Simulation summary

Compound & Space group & System & Theory & Result \\
\hline
(111)-oriented Ti6Ru7Al16 surface & #225 & terminated by 3 Al, with Al beneath & r2SCAN & work function 4.40 eV \\
(100)-oriented Ag2SbBS4 surface & #31 & terminated by a half layer of Ag, with S, SbBS2, S, 2 Ag and S beneath & r2SCAN & occupied surface-state level above the bulk VBM 0.19 eV; direction-averaged surface stress (tensile positive) -0.3 N/m \\
hexagonal GaN & - & vacancy–iron defect pair (V_N–Fe_Ga) & r2SCAN & charge-state transition level (+2/+3) referenced to the VBM -0.42 eV; charge-state transition level (+1/+2) referenced to the VBM 0.13 eV; charge-state transition level (0/+1) referenced to the VBM 1.17 eV; acceptor ionization energy (−1/0) 1.69 eV \\
Ti2Ni2GaSb & #122 & nickel vacancy & r2SCAN with HSE06 band edges & luminescence band width at 300 K for capture of an electron by the defect with charge +1 0.19 eV \\
ScSe2 & #12 & iodine-for-selenium substitution, site 4i at 0.19 0 0.72 & r2SCAN with HSE06 band edges & charge-state transition level (0/+1) referenced to the VBM 0.88 eV; donor ionization energy (0/+1) 0.02 eV \\
Sr2GaNbO6 & I4/m & (001) surface, ending in GaNbO4 over Sr2O2, from the bulk band edges & HSE06 & IP 7.11 eV \\
Ge2SiS4 & #14 & sulfur on the germanium site, site 4e at 0.03 0.17 0.28 & r2SCAN+rVV10 with HSE06 band edges & 0–0 transition energy for hole capture starting from charge state -1 1.57 eV; reorganization energy for hole capture by the q = -1 defect 1.38 eV; average phonon energy for hole capture in charge state -1 11 meV; lower bound on the electron–phonon coupling strength (Huang–Rhys S) for hole capture at defect charge -1 130.4; classical NMP hole-capture barrier (initial charge state -1) 0.01 eV \\
Zr3TiZn8 & R3m & (01-12) surface, ending in 6 Zn over ZrTi & r2SCAN & work function 4.63 eV \\
chalcopyrite MgGeAs2 & - & germanium on the arsenic site & HSE06 & charge-state transition level (0/+1) referenced to the VBM 0.03 eV; donor ionization energy (0/+1) 1.50 eV; acceptor ionization energy (−1/0) 0.69 eV; charge-state transition level (−1/0) under the CBM 0.83 eV \\
orthorhombic BaSi2 & - & silicon vacancy, site 4c at 0.41 0.25 0.59, in the growth that favours it most & r2SCAN with HSE06 band edges & energy of formation for net charge +2 with the electron chemical potential at the VBM 0.14 eV; energy of formation for net charge +1 with the electron chemical potential at the VBM 0.40 eV; energy of formation for net charge 0 with the electron chemical potential at the VBM 0.95 eV; energy of formation for net charge -2 with the electron chemical potential at the VBM 3.68 eV \\
LiTa3O8 & C2/c & (22-1) surface, ending in O over O, 2 O, O, O and LiTa3 & r2SCAN & surface formation energy 1.04 J/m2 \\
wurtzite AlN & #186 & hydrogen–germanium defect pair (H_i–Ge_Al) & HSE06 & charge-state transition level (0/+2) referenced to the VBM 2.70 eV; charge-state transition level (0/+2) under the CBM 2.90 eV; charge-state transition level (−2/0) referenced to the VBM 5.11 eV; charge-state transition level (−2/0) under the CBM 0.49 eV \\